When Ga on the As sublattice at the Ga-terminated core of the 60° perfect dislocation in gallium arsenide (GaAs) (space group F-43m) (Burgers vector 1/2⟨110⟩, line along ⟨110⟩, glide plane (111), core structure: glide set, with a 5/7 ring and a single period, one defect per 16.0 Å of line) is calculated with r²SCAN, the distance between gallium and its closest atom in the bulk, charge -1 is 2.38 Å, the Löwdin atomic charge on Ga in the bulk (q = -1) is -0.25 e and the Hirshfeld μ(Ga), bulk site, charge state -1 is 0.20 μ_B.

We ran r²SCAN on an Ga atom dissolved interstitially in amorphous Y2O3 (charge 0, mean over cells' lowest sites) (remark: this method missed its lab check; a learned potential made the glass) and found that its NN distance around Ga is 1.96 Å.